Task: estimate the transition-state theory on rev-vdW-DF2//r²SCAN+rVV10 result for the reaction O-H* + Hf(OtBu)4 → O-Hf(OtBu)3* + tBuOH (Hf(OtBu)4 = tetrakis(tert-butoxo)hafnium) on β-Si₃N₄(0001) with 6.0 × 10¹⁴ cm⁻² OH and 6.0 × 10¹⁴ cm⁻² NH (1.50 nm² surface unit cell, gas-phase pressure of 10 Pa) (remark: this method missed its lab check on sticking probabilities; the slab has a lower form).
Answer: log10 of the net rate per site in s⁻¹ at 150 °C, ignoring competing reactions -2.1, log10 of the net rate per site in s⁻¹ at 250 °C, ignoring competing reactions -3.0, log10 of the net rate per site in s⁻¹ at 350 °C, ignoring competing reactions -3.6 and log10 of the net rate per site in s⁻¹ at 450 °C, ignoring competing reactions -4.0

Task: estimate the transition-state theory on HSE06-D3(BJ)//r²SCAN+rVV10 result for the reaction O-H* + MoCl5 → O-MoCl4* + HCl at a full inhibitor layer of CF3COOH (bound by CF3COOH + OH* → C2O2F3* + H2O; 3.4 per nm²), less one molecule per cell, on amorphous SiO₂ surface with an OH density of 4.1 nm⁻² (1.45 nm² surface unit cell, gas-phase pressure of 10 Pa) (remark: not checked against measurements; one patch of a glass that a learned potential made; the slab has a lower form; with estimated vibrations).
Answer: log10 of the net rate per site in s⁻¹ at 250 °C, ignoring competing reactions -4.5, log10 of the net rate per site in s⁻¹ at 400 °C, ignoring competing reactions -3.7 and log10 of the net rate per site in s⁻¹ at 550 °C, ignoring competing reactions -3.2

Q: What does transition-state theory on optB88-vdW//r²SCAN+rVV10 give for the reaction MoO2Cl2 → MoO2Cl* + Cl* at a full inhibitor layer of pyrrole (bound by pyrrole → C4H4N* + ½ H2; 4.6 per nm²), less one molecule per cell, on clean Mo(110) (1.54 nm² surface unit cell, gas-phase pressure of 10 Pa) (remark: not checked against measurements; from a constrained structure, not a true saddle; the inhibitors move aside, over an unknown barrier; the product can fall back, so it assumes a further step that takes 1 s; with estimated vibrations)?
A: The log10 of the net rate per site in s⁻¹ at 250 °C, ignoring competing reactions is -18.1, the log10 of the net rate per site in s⁻¹ at 400 °C, ignoring competing reactions is -14.1 and the log10 of the net rate per site in s⁻¹ at 550 °C, ignoring competing reactions is -11.5.

Q: What does transition-state theory on r²SCAN+rVV10 give for the reaction O-H* + Hf(NMe2)4 → O-Hf(NMe2)3* + HNMe2 (Hf(NMe2)4 = tetrakis(dimethylamido)hafnium) at a full inhibitor layer of pyridine (bound by pyridine + H* → C5H6N*; 1.4 per nm²), less one molecule per cell, on amorphous TiO₂ surface with an OH density of 4.1 nm⁻² (1.46 nm² surface unit cell, gas-phase pressure of 10 Pa) (remark: not checked against measurements; from a constrained structure, not a true saddle; one patch of a glass that a learned potential made; with estimated vibrations)?
A: The log10 of the net rate per site in s⁻¹ at 150 °C, ignoring competing reactions is 4.1, the log10 of the net rate per site in s⁻¹ at 250 °C, ignoring competing reactions is 4.1 and the log10 of the net rate per site in s⁻¹ at 350 °C, ignoring competing reactions is 4.0.

Q: What does transition-state theory on optB88-vdW//r²SCAN+rVV10 give for the reaction MoCl5 → MoCl4* + Cl* at a full inhibitor layer of trimethoxy(propyl)silane (bound by Si(nPr)(OMe)3 + H* → SiC5H13O2* + CH4O; 2.3 per nm²) on hydroxylated monoclinic ZrO2(-111), with 4.5 bridging OH per nm² (1.33 nm² cell, gas at 10 Pa) (remark: not checked against measurements; a higher saddle may lie on the way; a surface atom is drawn up, over an unknown barrier; from a constrained structure, not a true saddle; other bonds change too; with estimated vibrations)?
A: The log10 of the net rate per site in s⁻¹ at 250 °C, ignoring competing reactions is -23.3, the log10 of the net rate per site in s⁻¹ at 400 °C, ignoring competing reactions is -18.2 and the log10 of the net rate per site in s⁻¹ at 550 °C, ignoring competing reactions is -15.0.

Q: What does transition-state theory on HSE06-D3(BJ)//r²SCAN+rVV10 give for the reaction [C6H13S]* + HfCp(NMe2)3 → NMe2* + [C6H13S]Hf(C5H5)(NMe2)2 (HfCp(NMe2)3 = (cyclopentadienyl)tris(dimethylamido)hafnium) at a full inhibitor layer of hexanethiol (bound by HexSH + OH* → C6H13S* + H2O; 4.2 per nm²) on amorphous HfO₂ surface with an OH density of 6.7 nm⁻² (1.19 nm² surface unit cell, gas-phase pressure of 10 Pa) (remark: not checked against measurements; a higher saddle may lie on the way; from a constrained structure, not a true saddle; in the adsorbed product the ligand only bridges to the surface; one patch of a glass that a learned potential made; other bonds change too; the separated products may be too high; with estimated vibrations)?
A: The log10 of the net rate per site in s⁻¹ at 150 °C, ignoring competing reactions is -34.2, the log10 of the net rate per site in s⁻¹ at 250 °C, ignoring competing reactions is -29.0 and the log10 of the net rate per site in s⁻¹ at 350 °C, ignoring competing reactions is -25.5.

Q: What does transition-state theory on r²SCAN+rVV10 give for the reaction [C4H9S]* + Mo(NMe2)4 → NMe2* + [C4H9S]Mo(NMe2)3 (Mo(NMe2)4 = tetrakis(dimethylamido)molybdenum) at a full inhibitor layer of butanethiol (bound by BuSH → C4H9S* + ½ H2; 5.6 per nm²) on TiN (100), bare (1.78 nm² surface unit cell, gas-phase pressure of 10 Pa) (remark: not checked against measurements; from a constrained structure, not a true saddle; its electronic state is in doubt; the final products' energy is unknown; the reference layer relaxed to a lower form; with estimated vibrations)?
A: The log10 of the net rate per site in s⁻¹ at 150 °C, ignoring competing reactions is -83.6, the log10 of the net rate per site in s⁻¹ at 250 °C, ignoring competing reactions is -68.9 and the log10 of the net rate per site in s⁻¹ at 350 °C, ignoring competing reactions is -58.9.

Task: estimate the transition-state theory on rev-vdW-DF2//r²SCAN+rVV10 result for the reaction HfCl4 → HfCl3* + Cl* at a full inhibitor layer of aniline (bound by aniline → C6H6N* + ½ H2; 1.9 per nm²), less one molecule per cell, on clean Ru(0001) (1.57 nm² surface unit cell, gas-phase pressure of 10 Pa) (remark: not checked against measurements; the product can fall back, so it assumes a further step that takes 1 s; with estimated vibrations).
Answer: log10 of the net rate per site in s⁻¹ at 150 °C, ignoring competing reactions -5.2, log10 of the net rate per site in s⁻¹ at 250 °C, ignoring competing reactions -4.1 and log10 of the net rate per site in s⁻¹ at 350 °C, ignoring competing reactions -3.4

Q: What does transition-state theory on r²SCAN+rVV10 give for the reaction HfCp(NMe2)3 → Hf(C5H5)(NMe2)2* + NMe2* (HfCp(NMe2)3 = (cyclopentadienyl)tris(dimethylamido)hafnium) at a full inhibitor layer of hexanethiol (bound by HexSH → C6H13S* + ½ H2; 6.1 per nm²), less one molecule per cell, on clean Cu(111) (1.48 nm² surface unit cell, gas-phase pressure of 10 Pa) (remark: not checked against measurements; a lower path may exist; a surface atom is drawn up, over an unknown barrier; from a constrained structure, not a true saddle; the final products' energy is unknown; the inhibitors move aside, over an unknown barrier; with estimated vibrations)?
A: The log10 of the net rate per site in s⁻¹ at 150 °C, ignoring competing reactions is -88.2, the log10 of the net rate per site in s⁻¹ at 250 °C, ignoring competing reactions is -72.4 and the log10 of the net rate per site in s⁻¹ at 350 °C, ignoring competing reactions is -61.6.

Q: What does transition-state theory on rev-vdW-DF2//r²SCAN+rVV10 give for the reaction O-H* + MoCl5 → O-MoCl4* + HCl at a full inhibitor layer of butylphosphonic acid (bound by BuPO3H2 + OH* → PC4H10O3* + H2O; 5.4 per nm²), less one molecule per cell, on amorphous Al₂O₃ surface with an OH density of 7.2 nm⁻² (1.11 nm² surface unit cell, gas-phase pressure of 10 Pa) (remark: not checked against measurements; from a constrained structure, not a true saddle; one patch of a glass that a learned potential made; the reference layer relaxed to a lower form; the slab has a lower form; the true top may be higher; with estimated vibrations)?
A: The log10 of the net rate per site in s⁻¹ at 250 °C, ignoring competing reactions is -17.4, the log10 of the net rate per site in s⁻¹ at 400 °C, ignoring competing reactions is -14.1 and the log10 of the net rate per site in s⁻¹ at 550 °C, ignoring competing reactions is -11.9.

Q: What does transition-state theory on rev-vdW-DF2//r²SCAN+rVV10 give for the reaction [C2H5S]* + HfCp(NMe2)3 → NMe2* + [C2H5S]Hf(C5H5)(NMe2)2 (HfCp(NMe2)3 = (cyclopentadienyl)tris(dimethylamido)hafnium) at a full inhibitor layer of ethanethiol (bound by EtSH → C2H5S* + ½ H2; 6.1 per nm²), less one molecule per cell, on clean W(110) (1.48 nm² surface unit cell, gas-phase pressure of 10 Pa) (remark: not checked against measurements; from a constrained structure, not a true saddle; the final products' energy is unknown; with estimated vibrations)?
A: The log10 of the net rate per site in s⁻¹ at 150 °C, ignoring competing reactions is -29.9, the log10 of the net rate per site in s⁻¹ at 250 °C, ignoring competing reactions is -25.6 and the log10 of the net rate per site in s⁻¹ at 350 °C, ignoring competing reactions is -22.6.

Task: estimate the transition-state theory on HSE06-D3(BJ)//r²SCAN+rVV10 result for the reaction Zr(NMe2)4 → Zr(NMe2)3* + NMe2* (with further changes of bonds; Zr(NMe2)4 = tetrakis(dimethylamido)zirconium) on Cu₂O(100) with bridging OH at an areal density of 5.6/nm², standing in for copper's native oxide (1.43 nm² surface unit cell, gas-phase pressure of 10 Pa) (remark: r2SCAN+rVV10 missed its lab check on sticking probabilities; crowded by its periodic images; includes a rearrangement of the surface; other bonds change too; the product can fall back, so it assumes a further step that takes 1 s; the saddle may be that of another motion; with estimated vibrations).
Answer: log10 of the net rate per site in s⁻¹ at 150 °C, ignoring competing reactions 1.8, log10 of the net rate per site in s⁻¹ at 250 °C, ignoring competing reactions -2.2, log10 of the net rate per site in s⁻¹ at 350 °C, ignoring competing reactions -4.9 and log10 of the net rate per site in s⁻¹ at 450 °C, ignoring competing reactions -6.9